[B3LYP-D4/C-PCM with no outer waters] [Mn(NH3)3(OH)(H2O)]⁺(aq), trigonal bipyramidal, sextet: shortest bond length from Mn to ammonia = 2.223 Å, longest bond length from Mn to ammonia = 2.270 Å, Mn–OH bond length = 2.008 Å, Mn–OH2 bond length = 2.369 Å